compound & system & theory & remark & log10 of the rate constant of the reaction from the adsorbed state in s⁻¹ (250 °C) \\
\hline
amorphous HfO2 at an OH density of 6.7 per nm² with adsorbed Ru(chd)(CO)2*, formed by loss of CO from Ru(chd)(CO)3 & reaction Ru(chd)(CO)2* + H2 → RuH(CO)2(chd·H)* (and then RuC8H10O2 leaves to the gas), 1.19 nm² cell, gas at 10 Pa & transition-state theory on HSE06-D3(BJ)//r2SCAN+rVV10 & not checked against measurements; a higher saddle may lie on the way; a lower path may exist; one patch of a glass that a learned potential made & 4.4 \\
tungsten (110) surface with an ordered (2×1) oxygen adlayer in three-fold hollows at half-monolayer coverage & reaction [C4H9S]* + Hf(NMe2)4 → NMe2* + [C4H9S]Hf(NMe2)3 (Hf(NMe2)4 = tetrakis(dimethylamido)hafnium) at a full inhibitor layer of butanethiol (bound by BuSH → C4H9S* + ½ H2; 5.3 per nm²), 1.70 nm² cell, gas at 10 Pa & transition-state theory on optB88-vdW//r2SCAN+rVV10 & not checked against measurements; an inhibitor lifts off the surface, over an unknown barrier; from a constrained structure, not a true saddle; with estimated vibrations & -48.8 \\
dried a-SiO2 substrate with strained Si exposed at the surface and free OH at 1.4 groups/nm² & reaction [C4H9S]* + Ru(EtCp)2 → EtCp* + [C4H9S]Ru(EtCp) (Ru(EtCp)2 = bis(ethylcyclopentadienyl)ruthenium) at a full inhibitor layer of butanethiol (bound by BuSH → C4H9S* + H*; 0.7 per nm²), 1.45 nm² cell, gas at 10 Pa & transition-state theory on ωB97M-V//r2SCAN+rVV10 & not checked against measurements; from a constrained structure, not a true saddle; one patch of a glass that a learned potential made; the slab has a lower form; with estimated vibrations & -22.7 \\
bare TiN(100) & reaction Co(CO)3(NO) → Co(CO)3* + NO* at a full inhibitor layer of butanethiol (bound by BuSH → C4H9S* + ½ H2; 5.6 per nm²), 1.78 nm² cell, gas at 10 Pa & transition-state theory on rev-vdW-DF2//r2SCAN+rVV10 & not checked against measurements; from a constrained structure, not a true saddle; its electronic state is in doubt; other bonds change too; the inhibitors move aside, over an unknown barrier; the reference layer relaxed to a lower form; the top is only an upper limit; the top may be a constrained point on the way into the layer; with estimated vibrations & -16.8 \\